Simulation summary

| Formula | System | Functional | Remark | Result |
|---|---|---|---|---|
| Sn/h-BN free-standing monolayer with a pentagon-heptagon grain boundary, tilt angle 21.8°, homoelemental B-B bonds (one Sn atom) | adsorption from the upper side, relaxed | r2SCAN+rVV10 | this method missed its lab check | z − z$_{mid}$, with z$_{mid}$ the mid-plane of the sheet 2.35 angstrom |
| single Cr atom on free-standing monolayer 1H-MoS$_2$ with one S of the top layer substituted by O | TS for passing through the sheet | r2SCAN+rVV10 | the path crosses beside the opening | z − z$_{mid}$, with z$_{mid}$ the mid-plane of the sheet -0.91 angstrom; Bader charge of Cr 0.97 e; Hirshfeld magnetic moment of Cr 1.45 μB; net spin moment 0 μB; minimum Cr–S separation 2.15 angstrom; minimum Cr–Mo separation 2.36 angstrom |
| Sn single atom + V_S(top) in free-standing 1H-WS$_2$ monolayer | adsorption from the upper side, relaxed | r2SCAN+rVV10 | this method missed its lab check | z − z$_{mid}$, with z$_{mid}$ the mid-plane of the sheet 2.36 angstrom |
| Ni single atom + V_Se(top) in free-standing 1H-MoSe$_2$ monolayer | TS for passing through the sheet | r2SCAN+rVV10 | - | z − z$_{mid}$, with z$_{mid}$ the mid-plane of the sheet -0.08 angstrom; Bader charge of Ni -0.01 e; Hirshfeld magnetic moment of Ni 0.00 μB; net spin moment 0 μB; minimum Ni–Mo separation 2.25 angstrom; minimum Ni–Se separation 2.41 angstrom |
| one Ru atom on free-standing monolayer h-BN with a 21.8° tilt boundary of pentagons and heptagons, with N-N bonds | where it lands from above | r2SCAN+rVV10 | this method missed its lab check | z − z$_{mid}$, with z$_{mid}$ the mid-plane of the sheet 1.80 angstrom |
| 1H-WSe$_2$ monolayer, free-standing, with two side-by-side Se vacancies in the upper Se plane and one Cu atom | TS for passing through the sheet | r2SCAN+rVV10 | - | z − z$_{mid}$, with z$_{mid}$ the mid-plane of the sheet -0.44 angstrom; Bader charge of Cu -0.02 e; Hirshfeld magnetic moment of Cu 0.09 μB; net spin moment 1 μB; minimum Cu–Se separation 2.28 angstrom; minimum Cu–W separation 2.37 angstrom |
| one Pd atom on free-standing monolayer 1T-HfSe2 with one Se vacancy in the upper face | where it lands from below | r2SCAN+rVV10 | this method missed its lab check | z − z$_{mid}$, with z$_{mid}$ the mid-plane of the sheet -1.21 angstrom |
| one Cu atom on substrate-free monolayer 1H-MoSe$_2$ with a Mo-centred vacancy including three of its first-shell Se atoms (cut from the top face) | TS for passing through the sheet | r2SCAN+rVV10 | - | z − z$_{mid}$, with z$_{mid}$ the mid-plane of the sheet -0.37 angstrom; Bader charge of Cu 0.29 e; Hirshfeld magnetic moment of Cu 0.03 μB; net spin moment 1 μB; minimum Cu–Se separation 2.29 angstrom; minimum Cu–Mo separation 2.96 angstrom |
| individual Ta atom on a free-standing 1H-WSe$_2$ membrane with a single-atom W vacancy | adsorption from the upper side, relaxed | r2SCAN+rVV10 | this method missed its lab check | z − z$_{mid}$, with z$_{mid}$ the mid-plane of the sheet 0.00 angstrom |
| single Pd atom on a suspended 1T-PtSe$_2$ monolayer containing a single Pt vacancy | TS for passing through the sheet | r2SCAN+rVV10 | the highest hop lies on one face, not in the crossing | z − z$_{mid}$, with z$_{mid}$ the mid-plane of the sheet 2.68 angstrom; Bader charge of Pd 0.11 e; Hirshfeld magnetic moment of Pd 0.00 μB; net spin moment 0 μB; minimum Pd–Se separation 2.42 angstrom; structural deformation energy of the sheet 0.17 eV |
| Ga single atom + V_Se(top) in free-standing 1H-MoSe$_2$ monolayer | adsorbed from below | r2SCAN+rVV10 | this method missed its lab check | z − z$_{mid}$, with z$_{mid}$ the mid-plane of the sheet -3.52 angstrom |
| Pd single atom + V_Te(top) in free-standing 1H-MoTe$_2$ monolayer | adsorption from the upper side, relaxed | r2SCAN+rVV10 | this method missed its lab check | z − z$_{mid}$, with z$_{mid}$ the mid-plane of the sheet 1.67 angstrom |
| Fe adatom on a free-standing 1T-TiS$_2$ monolayer containing a single top-layer S vacancy | adsorbed from below | r2SCAN+rVV10 | this method missed its lab check | z − z$_{mid}$, with z$_{mid}$ the mid-plane of the sheet -1.59 angstrom |
| single Rh atom on a free-standing 1H-MoS$_2$ sheet one layer thick, with one S vacancy on its upper face, stretched 6% biaxially | TS for passing through the sheet | r2SCAN+rVV10 | - | z − z$_{mid}$, with z$_{mid}$ the mid-plane of the sheet -0.62 angstrom; Bader charge of Rh -0.01 e; Hirshfeld magnetic moment of Rh 0.01 μB; net spin moment 1 μB; minimum Rh–S separation 2.22 angstrom; minimum Rh–Mo separation 2.46 angstrom |
| single Y atom on free-standing monolayer 1H-TaS$_2$ with one S of the top layer substituted by O | adsorbed from below | rev-vdW-DF2 | the same calculation in r2SCAN+rVV10 missed its lab check | z − z$_{mid}$, with z$_{mid}$ the mid-plane of the sheet -2.89 angstrom |
| one Ta atom on free-standing monolayer 1H-TaS2 with O in place of one S of the upper face | where it lands from above | rev-vdW-DF2 | the same calculation in r2SCAN+rVV10 missed its lab check | z − z$_{mid}$, with z$_{mid}$ the mid-plane of the sheet 2.06 angstrom |
| one Al atom on free-standing monolayer 1T-PtSe2 with one Se vacancy in the upper face | at the transition state for passing through | r2SCAN+rVV10 | - | z − z$_{mid}$, with z$_{mid}$ the mid-plane of the sheet -1.19 angstrom; Bader charge of Al 2.18 e; minimum Al–Se separation 2.31 angstrom; minimum Al–Pt separation 2.49 angstrom; structural deformation energy of the sheet 1.50 eV |
| one Ag atom on free-standing monolayer 1H-WS2 with O in place of one S of the upper face | at the transition state for passing through | r2SCAN+rVV10 | - | z − z$_{mid}$, with z$_{mid}$ the mid-plane of the sheet -0.08 angstrom; Bader charge of Ag 0.22 e; Hirshfeld magnetic moment of Ag 0.06 μB; net spin moment 1 μB; minimum Ag–O separation 2.13 angstrom; minimum Ag–W separation 2.40 angstrom |
| one Pb atom on substrate-free monolayer 1H-MoS$_2$ with a Mo-centred vacancy including three of its first-shell S atoms (cut from the top face) | adsorbed from below | r2SCAN+rVV10 | this method missed its lab check | z − z$_{mid}$, with z$_{mid}$ the mid-plane of the sheet -2.79 angstrom |
| one Hf atom on free-standing monolayer 1H-WS2 with one S vacancy in the upper face | where it lands from above | r2SCAN+rVV10 | this method missed its lab check | z − z$_{mid}$, with z$_{mid}$ the mid-plane of the sheet 2.00 angstrom |
| one Pd atom on substrate-free monolayer 1H-MoSe$_2$ with a Mo-centred vacancy including three of its first-shell Se atoms (cut from the top face) | adsorption from the upper side, relaxed | r2SCAN+rVV10 | this method missed its lab check | z − z$_{mid}$, with z$_{mid}$ the mid-plane of the sheet -0.37 angstrom |
| Hf single atom + V_Se(top) in free-standing 1H-MoSe$_2$ monolayer | adsorbed from below | r2SCAN+rVV10 | this method missed its lab check | z − z$_{mid}$, with z$_{mid}$ the mid-plane of the sheet -2.91 angstrom |
| Bi adatom on a free-standing 1T-TiS$_2$ monolayer containing a single top-layer S vacancy | TS for passing through the sheet | r2SCAN+rVV10 | - | z − z$_{mid}$, with z$_{mid}$ the mid-plane of the sheet -1.93 angstrom; Bader charge of Bi 0.70 e; Hirshfeld magnetic moment of Bi 0.04 μB; net spin moment 3 μB; minimum Bi–S separation 2.59 angstrom; minimum Bi–Ti separation 2.97 angstrom |
| single Mg atom on freestanding GaSe monolayer with one Se vacancy in the top Se layer | at the preferred binding site | r2SCAN+rVV10 | - | z − z$_{mid}$, with z$_{mid}$ the mid-plane of the sheet -1.60 angstrom; Bader charge of Mg 1.61 e; Hirshfeld magnetic moment of Mg 0.00 μB; net spin moment 0 μB; minimum Mg–Se separation 2.49 angstrom |
| one Mo atom on free-standing monolayer 1H-WSe2 with a vacancy of one W and three of its Se neighbours (cut from the upper face) | at the transition state for passing through | r2SCAN+rVV10 | - | z − z$_{mid}$, with z$_{mid}$ the mid-plane of the sheet -0.70 angstrom; Bader charge of Mo 0.68 e; Hirshfeld magnetic moment of Mo 0.39 μB; net spin moment 0 μB; minimum Mo–Se separation 2.44 angstrom; minimum Mo–W separation 2.55 angstrom |
| single Ru atom on free-standing monolayer 1H-WS$_2$ with one S of the top layer substituted by O | adsorption from the upper side, relaxed | r2SCAN+rVV10 | this method missed its lab check | z − z$_{mid}$, with z$_{mid}$ the mid-plane of the sheet 2.62 angstrom |
| one Pb atom on free-standing monolayer h-BN with a single N vacancy | at the transition state for passing through | r2SCAN+rVV10 | - | z − z$_{mid}$, with z$_{mid}$ the mid-plane of the sheet 0.26 angstrom; Bader charge of Pb 0.47 e; Hirshfeld magnetic moment of Pb 0.22 μB; net spin moment 1 μB; minimum Pb–B separation 2.10 angstrom; minimum Pb–N separation 2.12 angstrom |
| Au single atom + V_Te(top) in free-standing 1H-MoTe$_2$ monolayer | adsorption from the upper side, relaxed | r2SCAN+rVV10 | this method missed its lab check | z − z$_{mid}$, with z$_{mid}$ the mid-plane of the sheet 1.68 angstrom |
| single V atom on freestanding InSe monolayer with one Se vacancy in the top Se layer | adsorption from the upper side, relaxed | r2SCAN+rVV10 | this method missed its lab check | z − z$_{mid}$, with z$_{mid}$ the mid-plane of the sheet 2.92 angstrom |
| Au adatom on a free-standing 1T-TiS$_2$ monolayer containing a single top-layer S vacancy | TS for passing through the sheet | r2SCAN+rVV10 | - | z − z$_{mid}$, with z$_{mid}$ the mid-plane of the sheet 0.01 angstrom; Bader charge of Au -0.48 e; Hirshfeld magnetic moment of Au 0.00 μB; net spin moment 1 μB; minimum Au–Ti separation 2.45 angstrom; minimum Au–S separation 2.54 angstrom |
| Au single atom + V_S(top) in free-standing 1H-MoS$_2$ monolayer | adsorbed from below | r2SCAN+rVV10 | this method missed its lab check | z − z$_{mid}$, with z$_{mid}$ the mid-plane of the sheet -3.70 angstrom |
| one Na atom on substrate-free monolayer 1H-MoSe$_2$ with a Mo-centred vacancy including three of its first-shell Se atoms (cut from the top face) | adsorbed from below | r2SCAN+rVV10 | this method missed its lab check | z − z$_{mid}$, with z$_{mid}$ the mid-plane of the sheet -2.75 angstrom |